Compound & System & Functional & Remark & E$_B$(Zn 2p3/2) (adsorbate-free surface E$_{vac}$ = 0, calibrated to one experimental line) [eV] \\
\hline
amorphous InGaZnO4 with 6.9 OH per nm² & surface Zn atom (bonded to 4 O; 1.9 Å below the adsorbate-free surface's top heavy atom) beside reacted TaCl5 (split into Cl4Ta (on In and O) and Cl (on Ga)), coverage 0.86 per nm² & PBEsol ΔSCF on r2SCAN+rVV10 geometries & its lab check passed, but had no case like this; one small patch, and a learned potential made the glass; the surface is metastable, as it has a lower form; its calibration, in a metal, may not carry over; other products may be lower & 1026.06 \\